Calculated properties

a-InGaZnO4, O atom (bonded to 2 In and 1 Ga at 1.88 to 2.16 Å), no defects, quench #5 | r²SCAN with semicore states (remark: such values missed their lab check; a learned potential made the glass) | ¹⁷O quadrupolar coupling constant C_Q 4.39 MHz